First-principles data

Crystal  Space group  System  Theory  Result
RbMgBiCl6  #149  neutral interstitial argon atom, 27-atom cell  DFT-HSE06  theoretical max. energy gap near EF 4.766 eV; theoretical ε(lowest unoccupied) − ε(highest occupied) 4.766 eV
Ba2Pt8As  #8  neutral barium vacancy, 33-atom cell  DFT-PBEsol  DOS within ~0.4 eV of EF 0.594 states/eV per atom